DFT results

At the DD-r2SCAN level, the point defect Rh_Ga in wurtzite gallium nitride (P63mc) (total magnetic moment 2 μB for q = 0 and 3 μB for q = -1) shows a mass-weighted structural difference ΔQ = (Σ m_i ΔR_i²)^½ between charge states 0 and -1 of 1.45 amu^½ Å and a maximum atomic displacement between charge states 0 and -1 of 0.20 Å.